Calculated properties

We ran r²SCAN on a random substitutional alloy of FeSnZr (I4/mcm, no. 140) (remark: The cell didn't keep the structure that is given, since it was strained by 4%, so its values are those of a distorted form) and found that its mean absolute spin magnetic moment within Fe atomic spheres is 2.43 μ_B and its mean absolute spin magnetic moment within Zr atomic spheres is 0.08 μ_B.
We ran r²SCAN on a random substitutional alloy of Ir0.25Ti0.75O2 (Pbca, no. 61) and found that its mean absolute spin magnetic moment within Ir atomic spheres is 0.26 μ_B.
When a random substitutional alloy of NiFeB (I4/mcm, no. 140) is calculated with r²SCAN, the mean absolute spin magnetic moment within Fe atomic spheres is 2.46 μ_B, the mean absolute spin magnetic moment within Ni atomic spheres is 0.30 μ_B and the mean absolute spin magnetic moment within B atomic spheres is 0.09 μ_B.
When a random substitutional alloy of Mo0.25Nb1.75O5 (C2/c, no. 15) is calculated with r²SCAN, the mean absolute spin magnetic moment within Mo atomic spheres is 0.38 μ_B.
We ran r2SCAN+U on a random substitutional alloy of BiAl0.375Fe0.625O3 (R3c, no. 161) and found that its mean absolute spin magnetic moment within Fe atomic spheres is 3.90 μ_B and its mean absolute spin magnetic moment within O atomic spheres is 0.06 μ_B.
When a random substitutional alloy of V3.5Ti0.5O7 (P1, no. 1) is calculated with r2SCAN+U, the mean absolute spin magnetic moment within V atomic spheres is 1.22 μ_B and the mean absolute spin magnetic moment within Ti atomic spheres is 0.06 μ_B.
We ran r²SCAN on a random alloy of TaCrAlC (P63/mmc) and found that its mean absolute spin magnetic moment within Cr atomic spheres is 1.73 μ_B.
We ran r²SCAN on a random substitutional alloy of Mn0.25Fe0.75Pt (P4/mmm, no. 123) (remark: One of its two starts of the spins gave no result, and may have been far lower, so its energies are only upper limits) and found that its mean absolute spin magnetic moment within Mn atomic spheres is 3.96 μ_B, its mean absolute spin magnetic moment within Fe atomic spheres is 3.30 μ_B and its mean absolute spin magnetic moment within Pt atomic spheres is 0.42 μ_B.
When a random alloy of Ti0.75Mn0.25B2 (P6/mmm) is calculated with r²SCAN, the mean absolute spin magnetic moment within Mn atomic spheres is 3.04 μ_B.
We ran r²SCAN on a random alloy of Mn5Si1.5Ge1.5 (P63/mcm) and found that its mean absolute spin magnetic moment within Mn atomic spheres is 3.00 μ_B, its mean absolute spin magnetic moment within Ge atomic spheres is 0.16 μ_B and its mean absolute spin magnetic moment within Si atomic spheres is 0.18 μ_B.
We ran r2SCAN+U on a random substitutional alloy of Zn0.5Fe0.5Ta2O6 (P42/mnm, no. 136) and found that its mean absolute spin magnetic moment within Fe atomic spheres is 3.48 μ_B.
When a random alloy of Ba2Ir0.467Sn0.533O4 (I4/mmm) is calculated with r²SCAN, the mean absolute spin magnetic moment within Ir atomic spheres is 0.46 μ_B.
We ran r2SCAN+U on a random substitutional alloy of GdGa0.75Ti0.25O3 (Pnma, no. 62) and found that its mean absolute spin magnetic moment within Gd atomic spheres is 6.85 μ_B and its mean absolute spin magnetic moment within Ti atomic spheres is 0.65 μ_B.
We ran r2SCAN+U on a random substitutional alloy of GdSc0.875Ti0.125O3 (Pnma, no. 62) and found that its mean absolute spin magnetic moment within Gd atomic spheres is 6.85 μ_B and its mean absolute spin magnetic moment within Ti atomic spheres is 0.67 μ_B.
When a random alloy of Co2MnGe0.25Sn0.75 (Fm-3m) is calculated with r²SCAN, the mean absolute spin magnetic moment within Co atomic spheres is 1.05 μ_B, the mean absolute spin magnetic moment within Mn atomic spheres is 3.33 μ_B and the mean absolute spin magnetic moment within Sn atomic spheres is 0.05 μ_B.
We ran r²SCAN on a random substitutional alloy of W1.25Cr3.75Si3 (I4/mcm, no. 140) and found that its mean absolute spin magnetic moment within Cr atomic spheres is 1.75 μ_B and its mean absolute spin magnetic moment within W atomic spheres is 0.06 μ_B.
When a random substitutional alloy of V0.35W0.65S2 (R3m, no. 160) is calculated with r2SCAN+rVV10, the mean absolute spin magnetic moment within V atomic spheres is 0.56 μ_B.
We ran r²SCAN on a random substitutional alloy of Mn0.375Zr0.625O2 (P21/c, no. 14) and found that its mean absolute spin magnetic moment within Mn atomic spheres is 2.47 μ_B.
We ran r2SCAN+U on a random substitutional alloy of Sr2V0.75Ru0.25O4 (I4/mmm, no. 139) (remark: One of its two starts of the spins gave no result, and may have been far lower, so its energies are only upper limits) and found that its mean absolute spin magnetic moment within V atomic spheres is 0.76 μ_B and its mean absolute spin magnetic moment within Ru atomic spheres is 1.00 μ_B.
We ran r²SCAN on a random substitutional alloy of Mn3Ni0.25Cu0.75N (Pm-3m, no. 221) and found that its mean absolute spin magnetic moment within Mn atomic spheres is 3.07 μ_B and its mean absolute spin magnetic moment within Ni atomic spheres is 0.54 μ_B.
When a random substitutional alloy of V0.083Bi1.917Te3 (R-3m, no. 166) is calculated with r2SCAN+rVV10, the mean absolute spin magnetic moment within V atomic spheres is 2.09 μ_B.
We ran r2SCAN+U on a random alloy of NiZnP2O7 (C2/m) and found that its mean absolute spin magnetic moment within Ni atomic spheres is 1.73 μ_B.
We ran r²SCAN on a random substitutional alloy of Cu2Zn0.5Fe0.5SnS4 (I-42m, no. 121) and found that its mean absolute spin magnetic moment within Fe atomic spheres is 3.22 μ_B.
We ran r2SCAN+U on a random substitutional alloy of Fe0.75Ni0.25TiO3 (R-3, no. 148) and found that its mean absolute spin magnetic moment within Fe atomic spheres is 3.42 μ_B and its mean absolute spin magnetic moment within Ni atomic spheres is 1.70 μ_B.
We ran r²SCAN on a random alloy of YGe0.75Co0.25 (Cmcm) and found that its mean absolute spin magnetic moment within Y atomic spheres is 0.06 μ_B and its mean absolute spin magnetic moment within Co atomic spheres is 1.53 μ_B.
We ran r²SCAN on a random substitutional alloy of Ru0.033Y0.967N (Fm-3m, no. 225) and found that its mean absolute spin magnetic moment within Ru atomic spheres is 0.66 μ_B.
When a random substitutional alloy of Gd2Si0.5Ge0.5O5 (P21/c, no. 14) is calculated with r²SCAN, the mean absolute spin magnetic moment within Gd atomic spheres is 6.86 μ_B.
We ran r²SCAN on a random substitutional alloy of Ga0.75Co0.25Pt3 (Pm-3m, no. 221) and found that its mean absolute spin magnetic moment within Co atomic spheres is 2.39 μ_B and its mean absolute spin magnetic moment within Pt atomic spheres is 0.09 μ_B.
We ran r²SCAN on a random alloy of Fe0.25Pb0.75Pt3 (Pm-3m) and found that its mean absolute spin magnetic moment within Fe atomic spheres is 3.72 μ_B and its mean absolute spin magnetic moment within Pt atomic spheres is 0.09 μ_B.
We ran r2SCAN+U on a random alloy of CaMo0.5Mn0.5O3 (Pnma) and found that its mean absolute spin magnetic moment within Mn atomic spheres is 3.34 μ_B and its mean absolute spin magnetic moment within Mo atomic spheres is 0.39 μ_B.
When a random substitutional alloy of Mn0.25Zn0.75Se (F-43m, no. 216) is calculated with r²SCAN, the mean absolute spin magnetic moment within Mn atomic spheres is 4.26 μ_B.
We ran r²SCAN on a random substitutional alloy of Ti2.25Nb0.75Se4 (P63/m, no. 176) and found that its mean absolute spin magnetic moment within Ti atomic spheres is 0.49 μ_B.